Within TASK, rhombohedral Sc$_{2}$CaSnO$_{6}$ (R3) is found to have a hole conductivity effective mass (directional harmonic mean) of 2.632 m_e. Within r²SCAN, monoclinic Ag$_{3}$Sb$_{11}$ (Cm) (remark: doubtful) is found to have a hole conductivity effective mass (directional harmonic mean) of 0.526 m_e. monoclinic AuVO$_{3}$ (Cm) was studied in LDA+U, where its hole conductivity effective mass (directional harmonic mean) equals 1.110 m_e. rhombohedral YInSe$_{3}$ (R3m) was studied in r2SCAN+D3(BJ), where its hole conductivity effective mass (directional harmonic mean) equals 0.559 m_e. tetragonal AuReO$_{4}$ (I$\bar{4}$) was studied in GGA-PBEsol, where its hole conductivity effective mass (directional harmonic mean) equals 1.312 m_e. trigonal NaGaS$_{2}$ (P$\bar{3}$m1) was studied in DFT-LDA, where its hole conductivity effective mass (directional harmonic mean) equals 0.560 m_e. tetragonal Be$_{2}$CuGaS$_{4}$ (I$\bar{4}$2m) was studied in r2SCAN+D4, where its hole conductivity effective mass (directional harmonic mean) equals 0.644 m_e. Within GGA-PBEsol, orthorhombic SrLuAgSe$_{3}$ (Cmcm) is found to have a hole conductivity effective mass (directional harmonic mean) of 0.343 m_e, an isotropic shear modulus μ (Hill approximation) of 21.42 GPa, a VRH-averaged elastic modulus E of 56.53 GPa, a Poisson's ratio (Hill) of 0.320 and a v$_{L}$ (polycrystal) of 3.398 km s⁻¹. rhombohedral MgPb$_{3}$S$_{3}$Se (R3m) was studied in BEEF-vdW, where its hole conductivity effective mass (directional harmonic mean) equals 0.227 m_e. rhombohedral BaCaPI (R3m) was studied in WC+SOC, where its hole conductivity effective mass (directional harmonic mean) equals 0.728 m_e. trigonal AcScSO$_{6}$ (P312) was studied in optB88-vdW, where its hole conductivity effective mass (directional harmonic mean) equals 1.301 m_e. HfZrTaNb5S12 (P1) was studied in TM (remark: doubtful), where its hole conductivity effective mass (directional harmonic mean) equals 3.696 m_e. NaAlSe2 (R-3m) was studied in PBEsol+D3, where its hole conductivity effective mass (directional harmonic mean) equals 0.535 m_e, its isotropic shear modulus μ (Hill approximation) equals 37.47 GPa, its VRH-averaged elastic modulus E equals 91.32 GPa, its elastic constant C$_{11}$ equals 120.4 GPa and its elastic constant C$_{12}$ equals 31.09 GPa. Within r2SCAN+rVV10, tetragonal SnBiO$_{2}$I (I4mm) (remark: doubtful) is found to have a hole conductivity effective mass (directional harmonic mean) of 1.211 m_e. Within GGA-PBEsol, trigonal CaInP (P3m1) is found to have a hole conductivity effective mass (directional harmonic mean) of 0.259 m_e, an isotropic shear modulus μ (Hill approximation) of 27.73 GPa, a VRH-averaged elastic modulus E of 69.08 GPa, an elastic constant C$_{11}$ of 94.89 GPa and an elastic constant C$_{12}$ of 27.63 GPa. Within GGA-PBEsol, cubic titanium orthosilicate (F$\bar{4}$3m) (remark: doubtful) is found to have a hole conductivity effective mass (directional harmonic mean) of 1.637 m_e. Within GGA-PBEsol, orthorhombic ordered AlP$_{0.8}$As$_{0.2}$ (Imm2) is found to have a hole conductivity effective mass (directional harmonic mean) of 0.439 m_e, an isotropic shear modulus μ (Hill approximation) of 44.44 GPa, a VRH-averaged elastic modulus E of 113.3 GPa, a Poisson's ratio (Hill) of 0.275 and a H$_{V}$ (empirical estimate) of 6.711 GPa. Within r²SCAN, rhombohedral cesium dibromoiodide (R$\bar{3}$m) is found to have a hole conductivity effective mass (directional harmonic mean) of 1.455 m_e. tetragonal ordered SrGe$_{0.5}$Si$_{0.5}$N$_{2}$ (I$\bar{4}$) was studied in r²SCAN, where its hole conductivity effective mass (directional harmonic mean) equals 1.315 m_e. tetragonal BaPbW$_{2}$O$_{8}$ (I$\bar{4}$m2) was studied in N12, where its hole conductivity effective mass (directional harmonic mean) equals 1.828 m_e, its isotropic shear modulus μ (Hill approximation) equals 8.30 GPa, its VRH-averaged elastic modulus E equals 23.78 GPa, its elastic constant C$_{11}$ equals 98.29 GPa and its elastic constant C$_{12}$ equals 26.62 GPa. Within PBEsol+D3, cubic ordered Li$_{3}$Sb$_{0.25}$As$_{0.75}$ (Pm$\bar{3}$m) is found to have a hole conductivity effective mass (directional harmonic mean) of 0.318 m_e and a ΔH$_{mix}$ relative to Li$_{3}$Sb (Fm$\bar{3}$m) and Li$_{3}$As (Fm$\bar{3}$m) of 8.772 meV/atom. InGeS3 (P-31m) was studied in r2SCAN+D3(BJ), where its hole conductivity effective mass (directional harmonic mean) equals 0.540 m_e. Within GFN1-xTB (tight binding), tetragonal B$_{7}$N$_{4}$As$_{3}$ (I$\bar{4}$m2) is found to have a hole conductivity effective mass (directional harmonic mean) of 0.394 m_e. orthorhombic IrGaS (Pmn2$_{1}$) was studied in GGA-PBEsol, where its hole conductivity effective mass (directional harmonic mean) equals 0.305 m_e, its isotropic shear modulus μ (Hill approximation) equals 90.15 GPa, its VRH-averaged elastic modulus E equals 225.9 GPa, its Poisson's ratio (Hill) equals 0.253 and its v$_{L}$ (polycrystal) equals 5.171 km s⁻¹. Within GGA-PBEsol, orthorhombic MgGeAsP (I2$_{1}$2$_{1}$2$_{1}$) is found to have a hole conductivity effective mass (directional harmonic mean) of 0.210 m_e, an isotropic shear modulus μ (Hill approximation) of 27.53 GPa, a VRH-averaged elastic modulus E of 72.02 GPa, a maximum zone-centre phonon frequency ω$_{max}$ of the modelled cell of 362.6 1/cm, a ΔH$_{mix}$ relative to MgGeP$_{2}$ (I$\bar{4}$2d) and MgGeAs$_{2}$ (I$\bar{4}$2d) of 4.256 meV/atom and a Poisson's ratio (Hill) of 0.308. Within rVV10, BiRhBr6 (C2) (remark: doubtful) is found to have a hole conductivity effective mass (directional harmonic mean) of 2.208 m_e. Within HSE, monoclinic CuHg$_{2}$GaTeS$_{3}$ (Cm) is found to have a hole conductivity effective mass (directional harmonic mean) of 0.228 m_e and a ΔH$_{mix}$ relative to CuHg$_{2}$GaTe$_{4}$ (I$\bar{4}$2m) and CuHg$_{2}$GaS$_{4}$ (I$\bar{4}$2m) of 26.19 meV/atom. Within WC, tetragonal zinc titanium nitride (I$\bar{4}$2d) is found to have a hole conductivity effective mass (directional harmonic mean) of 0.946 m_e. monoclinic ZnPSeS$_{2}$ (C2/m) was studied in r2SCAN+D4, where its hole conductivity effective mass (directional harmonic mean) equals 0.652 m_e. Within r²SCAN, tetragonal AgMgAsS$_{4}$ (I$\bar{4}$) is found to have a hole conductivity effective mass (directional harmonic mean) of 1.343 m_e. Within TASK, KLi2BP2 (I4/mmm) is found to have a hole conductivity effective mass (directional harmonic mean) of 0.549 m_e. Within WC, trigonal NaPtO$_{6}$I (P312) is found to have a hole conductivity effective mass (directional harmonic mean) of 1.832 m_e.